DFT results

C in Fd-3m, B on C's site next to O on C's site, charge 0, spin 1/2, about Cs symmetry, nucleus: C with 4 C at 1.48 to 1.54 Å, 1.48 Å from the atom with the most spin, mean of 2 alike by DD-PBE0 on HSE06 geometries => isotropic ¹³C hyperfine coupling constant -26.3 MHz, dipolar part of the ¹³C hyperfine interaction, (A∥ − A_iso)/2 1.15 MHz, Voronoi spin population of the atom -0.002 electrons
4H-silicon carbide in P6₃mc, hexagonal, nearest-neighbor F(C)–C(Si) pair, 4H polytype, charge +2, spin 1/2, on the hexagonal site of Si and the quasi-cubic site of C, about Cs symmetry, nucleus: C with 1 C at 1.56 Å and 3 Si at 1.92 to 1.94 Å, 1.56 Å from the atom with the most spin, mean of 2 alike by r²SCAN on HSE06 geometries (remark: in a test radical the isotropic part was over 25% off the all-electron value) => isotropic ¹³C hyperfine coupling constant -18.9 MHz, dipolar part of the ¹³C hyperfine interaction, (A∥ − A_iso)/2 1.58 MHz